DFT results

Formula & Functional & Energy of segregation [eV per solute] & GB embrittlement potency [eV per solute] & E$_{seg}$ of the least bound solute [eV] & GB excess volume [Å] \\
\hline
Σ5(210) Fe boundary containing Be solute & PBE & -0.996 & -0.517 & -0.996 & 0.682 \\